First-principles data

InSbSeTe2 (space group R3m, no. 160)
functional: PBE+D3(BJ)
volume: 28.7 Å³/atom

(11-20)-oriented Al2NP surface (space group P3m1, no. 156), t_film = 10.5 Å
functional: DFT (r2SCAN)
mean distance to the nearest neighbour: 1.975 Å
distance between the film's outermost nuclei: 9.827 Å
shortest distance between two atoms: 1.802 Å

Ba3Al2Si2 (space group Immm, no. 71), germanium at the silicon position (GeSi), 25% Ge substitution
functional: DFT (r2SCAN)
density of states within about 0.4 eV of the Fermi level: 0.419 states/eV per atom

ScInN2 (space group P2/m)
functional: PET-OMat-S (machine-learned potential)
formation energy: -0.82 eV/atom

double perovskite Ba2CaIrO6, palladium at the iridium position (PdIr), sublattice concentration 1/4
functional: DFT-PBE
remark: not the ground state
lattice constant a: 8.466 Å
mean distance from the doped site to its 6 nearest neighbours: 2.007 Å
change in volume per atom: -0.041 %

GaAlO3 (space group R3c, no. 161), titanium at the gallium position (TiGa), sublattice concentration 1/8
functional: DFT-PBE
net spin moment of the cell: 0.925 μB
largest spin moment on one atom: 0.786 μB

Ti4VCrC4 (space group P-1), B substituting for C (next to 2 Cr, 3 Ti and 1 V), 1 in 12
functional: DFT (LDA)
lattice constant a: 2.969 Å
lattice constant b: 5.141 Å
lattice constant c: 7.216 Å
mean distance from the doped site to its 6 nearest neighbours: 2.093 Å
change in volume per atom: 0.653 %

Mo, (001)-oriented film, about 11 Å thick, with tantalum in place of the outermost molybdenum
functional: DFT (LDA)
calculated band gap: 0.00 eV